Computed values

Task: estimate the hybrid DFT (HSE06) result for BiGa2Rh4V4Sb in I-4, tetragonal.
Answer: formation energy -0.42 eV/atom